diamond-cubic Ge, complex formed by substitutional Si and substitutional Si (SiGe–SiGe), at the measured lattice, charge 0, D3d symmetry, local vibrational mode: the highest of 3, shared by the defect's Si and Si by RPBE => harmonic wavenumber (64-site cell, one k-point) 456 cm-1
Al(CH3CH(CH2)CH3)(Me-amd) adsorbed on Al/Cu-terminated θ-CuAl2(101), Me-amd: N,N'-dimethylacetamidinate by RPBE//rev-vdW-DF2 (remark: the same calculation in rev-vdW-DF2 missed its lab check) => formation energy (against Al(s), CH4(g), NH3(g) and H2(g)) 7.51 eV